With optB88-vdW+SOC, we obtain for CoPt6In (space group P4/mmm, No. 123) (remark: not the ground state) a calculated band gap of 0.00 eV.

With HSE06, we obtain for GaBN2 (space group P3m1, No. 156) (ε_biax = +1% in the (0001) plane) a calculated band gap of 4.81 eV.

Calculations on Ta5Rh (space group Cmmm, No. 65) with HSE06 yield a calculated band gap of 0.00 eV.

Calculations on C8H20Cl4Se2Sn (space group P21/c, No. 14) (2 GPa) with r²SCAN+D3(BJ)-ATM yield a calculated band gap of 3.08 eV.

With HSEsol, we obtain for Si2HCl5 (space group P21/c, No. 14) (1.5 GPa) a calculated band gap of 5.77 eV.

With rMS-RPBEl, we obtain for ordered Ga0.6Al0.4P0.4Sb0.6 (space group I-4m2, No. 119) a calculated band gap of 0.45 eV.

Calculations on GaSb (gallium antimonide) (space group P42/mnm, No. 136) with HSE06 yield a calculated band gap of 0.71 eV. Measurements on GaSb (ZnS type, F-43m) find a band gap of 0.7 eV (298 K).

With LDA (VWN), we obtain for Ge3Se2Te (space group P3m1, No. 156) a calculated band gap of 0.48 eV.